Q: What does DFT-r2SCAN give for a La₃AlGe(115) slab (Fmmm, orthorhombic)?
A: The surface energy σ is 0.9 J m-2.

Q: What does DFT-r2SCAN give for a HfCuGeAs(110) slab (P4/nmm, tetragonal)?
A: The surface energy σ is 1.4 J m-2.